Simulation summary

HfGa2-type Al$_2$Ti was studied in r²SCAN, where its ρ$_a$(300 K) equals 14 μΩ-cm and its resistivity parallel to c at room temperature equals 26 μΩ-cm.
Within HSE06 with spin–orbit coupling, p-type carriers in Cr$_4$BiAgO$_{14}$ [No. 79] (remark: The holes are so heavy that they may hop rather than move in bands, which the calculation assumes) is found to have a max. power factor/τ (T = 300 K) of 1.2 ×10¹⁰ W/(m K² s), a max. power factor/τ (T = 600 K) of 0.85 ×10¹⁰ W/(m K² s) and a max. power factor/τ (T = 900 K) of 0.84 ×10¹⁰ W/(m K² s).
Within r²SCAN, Ni$_4$La$_3$Si$_4$ [No. 71] is found to have a ρ$_a$(300 K) of 59 μΩ-cm, an electrical resistivity along the b axis at room temperature of 71 μΩ-cm and a resistivity parallel to c at room temperature of 86 μΩ-cm.
Mn$_3$ZnO$_7$ [No. 148] (at 600 K) was studied in r2SCAN+U, where its a-axis phonon thermal conductivity κ$_{ph}$ equals 15 W/m-K, its lattice thermal conductivity along [010] equals 15 W/m-K and its lattice thermal conductivity along the c axis equals 4.9 W/m-K.